Compound & Space group & System & Method & Remark & Result \\
\hline
Na$_{2}$RbCs$_{3}$As$_{2}$ & #156 & - & MACE-MPA-0 (machine-learned potential) & - & transverse speed of sound in a polycrystal 1.226 km/s; elastic Debye temperature 115.9 K \\
HfZr2MoC4 & R3m & (11-20) surface, 8.1 Å film & hybrid DFT (HSE06) & - & density of states within about 0.2 eV of the Fermi level 0.197 states/eV per atom \\
Ti$_{2}$Sr$_{2}$O$_{5}$ & #123 & - & PBEsol+DMFT & - & largest lasting moment of a d shell in the paramagnet 0.180 μB; largest instantaneous moment of a d shell 1.316 μB \\
B7P2As3Sb2 & R3m & Ge substituting for P (site 1 of 2), 1 in 6 & rSCAN & doubtful: it includes the strain energy of another functional's geometry & substitution energy 1.37 eV \\
Sn$_{4}$Hf$_{3}$Cu$_{4}$ & #121 & neutral hafnium monovacancy (site 2 of 2), relative to the pure elements, supercell of 33 atoms & DFT (r2SCAN) & - & formation energy 2.91 eV \\
Y4CoPd & C2/c & - & DFT (r2SCAN) & - & lattice constant a 8.800 Å; lattice constant b 13.29 Å; lattice constant c 6.202 Å; density 5.737 g/cm³; mean distance to the nearest neighbour 2.818 Å; β of the conventional cell 123.8 ° \\
WZr$_{2}$Ge$_{2}$ & #127 & - & PET-OMAD-S (machine-learned potential) & - & volume 17.3 Å³/atom \\
TiZrMg$_{2}$O$_{6}$ & #14 & - & DFT (r2SCAN) & doubtful: the cell and its end members may not have kept one structure & energy of mixing from MgTiO3 and MgZrO3 in the Pnma structure 13.81 meV/atom \\